Q: What does r2SCAN give for a neutral In vacancy in silver indium sulfide (AgInS2) (R-3m) (In-rich) (remark: ends as Ag on In's site beside a vacancy of Ag)?
A: The ΔEf is 2.76 eV.